Calculations on BiVH₆ (R-3, No. 148) with LAK yield a net spin moment of 0.2 μB/atom.

Calculations on Mn₃Ga (P6₃/mmc, No. 194) (at p = 4 GPa) with rSCAN (remark: not the ground state) yield a net spin moment of 1.4 μB/atom. Measurements on Mn3Ga (D0_22, I4/mmm) at ambient pressure find a saturation moment per atom of 0.1 μB.

With AM05, we obtain for MoCoPt₂ (Pmm2, No. 25) (spiral magnetic structure, 90° turn angle) a net spin moment of 0.0 μB/atom.

Calculations on W₅Co (Cmmm, No. 65) (-1.5% axial strain in the [100] direction) with PBEsol yield a net spin moment of 0.3 μB/atom.

With r2SCAN, we obtain for FePt₂Zn (P4/mmm, No. 123) (ε_biax = +2.4% in the (001) plane, all other strains zero) a net spin moment of 0.9 μB/atom.

Calculations on Mn2Co3Au3 (Pmmm) (on the lattice of Mn2Pd3Au3) with r2SCAN yield a net spin moment of 1.7 μB/atom.

Calculations on Cr3Pt5 (P4/mmm) (on the lattice of V3Pt5) with LDA yield a net spin moment of 0.1 μB/atom.

With r2SCAN, we obtain for MnBeSe₂ (I-42d, No. 122) (remark: not the ground state) a net spin moment of 1.2 μB/atom.

Calculations on Ca₂CrO₃Cl (P4/nmm, No. 129) with HSE06+D3(BJ) yield a net spin moment of 0.4 μB/atom.

With MS-B86bl, we obtain for CaIrFeGe2 (I-4m2) a net spin moment of 0.3 μB/atom.

With MS-B86bl, we obtain for Co2NiGa (P4/mmm) a net spin moment of 0.8 μB/atom.

Calculations on Mo₅CoPd₃Pt (Pmm2, No. 25) with vdW-DF2 yield a net spin moment of 0.1 μB/atom.